Simulation summary

Task: estimate the DFT (PBEsol) result for ordered Sn0.5Ge0.5 (I-4m2, no. 119).
Answer: mean atomic volume 22.5 Å³ per atom

Q: What does PET-OMat-S (machine-learned potential) give for Sn2NiFe (P6/mmm, no. 191)?
A: The mean atomic volume is 17.8 Å³ per atom.

Q: What does DFT (PBE) give for CdSiCS (P3m1, no. 156) (uniaxially strained by -1% along [0001])?
A: The mean atomic volume is 15.9 Å³ per atom.

Task: estimate the PBE+D3 result for GeSiS4 (I-4).
Answer: mean atomic volume 23.0 Å³ per atom